Calculated properties

CsFeF₅ (Immm, no. 71) by r2SCAN+U => net spin moment 0.0 μB/atom
CuFeF6 (R-3) by DFT-PBE => cell volume per atom 14 Å³ per atom